Computed values

formula	space group	case	theory	density of states within about 0.4 eV of the Fermi energy [states/eV per atom]
tetragonal Pd₂Mo	I4/mmm, tetragonal	-	HSE03	0.607
PdPtSe4	P21/c	1 + 1 superlattice	LDA	0.582